Fe$_2$Ta$_2$TiGeC$_3$ (P4/mmm) was studied in r²SCAN, where its cell volume per atom equals 11.4 Å3/atom.